1. orthorhombic Sn3In3Ca2 in Pmmm: r²SCAN real part of the dielectric constant at a wavelength of 633 nm -23, imaginary part of the relative permittivity at 633 nm 17
2. hexagonal SnMg2N in P63/mmc: r²SCAN real part of the dielectric constant at a wavelength of 633 nm -6.6, imaginary part of the relative permittivity at 633 nm 6.8
3. tetragonal CuPtZr4 in P4/mmm: r²SCAN real part of the dielectric constant at a wavelength of 633 nm -0.69, imaginary part of the relative permittivity at 633 nm 31
4. TaV in Cmcm: r²SCAN real part of the dielectric constant at a wavelength of 633 nm 7.3, imaginary part of the relative permittivity at 633 nm 40
5. hexagonal In4Ir2La3 in P-6: r²SCAN real part of the dielectric constant at a wavelength of 633 nm 4.3, imaginary part of the relative permittivity at 633 nm 25
6. orthorhombic IrTi6C4 in Cmcm: r²SCAN real part of the dielectric constant at a wavelength of 633 nm 5.0, imaginary part of the relative permittivity at 633 nm 18
7. monoclinic Zr4C2O in C2/m: r²SCAN real part of the dielectric constant at a wavelength of 633 nm 1.9, imaginary part of the relative permittivity at 633 nm 17
8. orthorhombic CuTi2Si4 in Cmcm: r²SCAN real part of the dielectric constant at a wavelength of 633 nm 6.9, imaginary part of the relative permittivity at 633 nm 24